First-principles data

Task: estimate the SevenNet-l3i5 (machine-learned potential) result for CdCu3O4 [Pm-3n].
Answer: lowest ω_opt(Γ) (< 0 if imaginary) 111.2 1/cm